DFT-r2SCAN run on AgZn4 [Immm] finished: Ag 4d electron count per atom (filled states) = 9.9, occupied Ag 4d band centre relative to E_F = -5.65 eV, Zn 3d electron count per atom (filled states) = 10, occupied Zn 3d band centre relative to E_F = -7.92 eV
DFT-r2SCAN run on La3ThPa2N6 [C2/m] finished: calculated band gap in the presence of spin-orbit coupling = 0.00 eV
DFT-r2SCAN run on Sr2Rh2ZnIn [Ibam] finished: PDOS(E_F) of strontium 4d orbitals per eV per atom of Sr = 0.30, PDOS(E_F) of rhodium 4d orbitals per eV per atom of Rh = 0.32, PDOS(E_F) of zinc 3d orbitals per eV per atom of Zn = 0.008, PDOS(E_F) of indium 5s orbitals per eV per atom of In = 0.070, PDOS(E_F) of indium 5p orbitals per eV per atom of In = 0.32
DFT-r2SCAN run on low-temperature argyrodite Li6AsS5I finished: As 4s electron count per atom (filled states) = 1.4, DOS-weighted average of E − E_VBM over occupied As 4s states = -12.56 eV, As 4p electron count per atom (filled states) = 2.7, S 3p electron count per atom (filled states) = 5.0, DOS-weighted average of E − E_VBM over occupied S 3p states = -1.39 eV, I 5p electron count per atom (filled states) = 5.6
r2SCAN+rVV10 run on Sr4SbS2 [Cmcm] finished: effective mass of electrons along the crystallographic a axis = 0.25 m₀, electron effective mass along the b axis = 0.39 m₀, m_e* along c = 0.91 m₀
r2SCAN+U run on Rb3PuBr6 [P21/c] finished: absolute local spin moment on Pu including SOC = 4.64 μ_B, total m_s (with SOC) = 4.85 μB per formula unit
r2SCAN+rVV10 run on CsAgZnCl5 [C2/c] finished: formation energy from the elements = -1.36 eV per atom
DFT-r2SCAN run on Ca2RhSnGe [C2/m] finished: unscreened Drude plasma frequency ħω_p = 2.93 eV, lowest principal unscreened plasma frequency = 1.77 eV, position of the lowest plasmon resonance = 13.53 eV, solar absorptance α_s (opaque) = 51 %, fraction of daylight transmitted by a 10-nm-thick film = 31 %, spectral width of the indefinite-permittivity range = 0.01 eV